Task: estimate the HSE06 hybrid DFT result for C_Cl in freestanding 1L ZrNCl (β phase) (remark: such sites, shapes and spins missed their lab check).
Answer: spin magnetic moment per supercell, charge state -2 1 μB, nearest-neighbour C–Zr distance in charge state -2 2.16 Å and Bader charge of C for the defect in charge state -2 -1.40 e